Simulation summary

Q: What does r2SCAN+rVV10 give for the band of the antisymmetric deformation of CH3 bonded to C (mixed with the scissor of CH2 bonded to two C; 3 modes per cell) at the reacting site after the step N-H* + Si(nPr)(OMe)3 → N-Si(nPr)(OMe)2* + MeOH on β-Si3N4(0001) with surface densities of 6.0 nm⁻² for NH2 and 6.0 nm⁻² for NH (1.5 nm² cell) (remark: not checked against measurements; the product may have lower forms)?
A: The infrared intensity I⊥ (per cell, field perpendicular to the surface plane) is 4.9 km/mol.

Q: What does PBEsol give for the band of the bend of OH bonded to Si (the lower in wavenumber of 2 such; one mode per cell) at the reacting site after the step Hf-O-H* + InMe3 → Hf-O-InMe2* + CH4 (earlier: HfCl4 binds at O-H and loses Cl as HCl, then H2O replaces the grafted group's Cl with OH, releasing HCl (three times)) on hydroxylated (101) face of α-cristobalite SiO2 with 4.9 OH nm⁻² present as single silanols (1.6 nm² cell) (remark: not checked against measurements; noisy force constants; the product may have lower forms)?
A: The infrared intensity I⊥ (per cell, field perpendicular to the surface plane) is 4.4 km/mol.

Task: estimate the PBEsol result for the band of the bend of OH bonded to two Hf (the highest in wavenumber of 3 such; 4 modes per cell) on hydroxylated monoclinic HfO2(001), with 7.6 bridging OH per nm² (1.1 nm² cell) (remark: not checked against measurements).
Answer: infrared intensity I⊥ (per cell, field perpendicular to the surface plane) 2.7 km/mol

Task: estimate the PBEsol result for the band of the Ga-O stretch of OH bonded to Ga (the lower in wavenumber of 2 such; one mode per cell) at the reacting site before the step O-H* + O-ZnEt* → (O)2Zn* + C2H6 (earlier: ZnEt2 binds at O-H and loses Et as C2H6) on amorphous InGaZnO4 surface with 6.9 OH groups per nm² (1.2 nm² cell) (remark: not checked against measurements; one small patch, and a learned potential made the glass).
Answer: infrared intensity I⊥ (per cell, field perpendicular to the surface plane) 19 km/mol

Task: estimate the r2SCAN+rVV10 result for the band of the symmetric C-H stretch of CH3 bonded to O (2 modes per cell) at the reacting site after the step Si-H* + SiPh(OMe)3 → Si-SiPh(OMe)2* + MeOH on H-terminated Si(100)-(2×1) (one H per dimer atom) (1.2 nm² cell) (remark: not checked against measurements; the product may have lower forms).
Answer: infrared intensity I⊥ (per cell, field perpendicular to the surface plane) 26 km/mol

Q: What does r2SCAN+rVV10 give for the band of the skeletal bend at CH bonded to two C and Ru (the lower in wavenumber of 2 such; 2 modes per cell) at the reacting site after the step RuCp2 → Ru(C5H5)* + C5H5* on bare Mo(110) (1.1 nm² cell) (remark: not checked against measurements; the product may have lower forms)?
A: The infrared intensity I⊥ (per cell, field perpendicular to the surface plane) is 0.0 km/mol.